Simulation summary

| Formula | Space group | Functional | Remark | Longitudinal speed of sound in a polycrystal [km/s] | Transverse speed of sound in a polycrystal [km/s] | Elastic Debye temperature [K] |
|---|---|---|---|---|---|---|
| Sr2HfAlO6 | Fm-3m | PET-OMAD-S (machine-learned potential) | - | 6.433 | 3.518 | 507.1 |
| ZrTi5Zn2In4 | I4mm | DFT (PBEsol) | - | 5.111 | 2.819 | 358.7 |
| Cs2Li2MgZnS4 | C222 | PBEsol+D3(BJ) | - | 4.384 | 2.638 | 310.1 |
| Gd3GaO | Pm-3m | MACE-MPA-0 (machine-learned potential) | not the ground state | 4.142 | 2.233 | 264.7 |
| CsLiTeO4 | F-43m | SevenNet-l3i5 (machine-learned potential) | - | 3.434 | 1.740 | 201.9 |
| YCu2Sn | Fm-3m | PET-OMAD-S (machine-learned potential) | - | 4.152 | 2.049 | 263.9 |
| LuInB2O6 | R-3 | r2SCAN meta-GGA | - | 6.516 | 3.429 | 514.3 |
| AgInSeS | Pm | DFT (PBEsol) | - | 3.639 | 1.556 | 177.3 |